Calculated properties

1. HfTi2O6 (I41/amd), (103) surface: r2SCAN+rVV10 ionization energy 7.57 eV
2. Ge3SSe2 (Pnma, no. 62): r2SCAN+rVV10 with the gap of HSE06, with independent particles extinction coefficient k of the film at 365 nm 1.77, n (film, λ = 365 nm) 3.94
3. BaGaNbO6Sr (F-43m, no. 216): a fit to the RPA's screening (on r2SCAN's bands) range-separation parameter 1.46 Å⁻¹
4. CaYTa2O3N3 (R3): HSE06 hybrid DFT ion-clamped dielectric constant 6.35, lowest zone-centre optical mode frequency 100 1/cm, top of the phonon spectrum at Γ with the LO–TO correction applied 1013 1/cm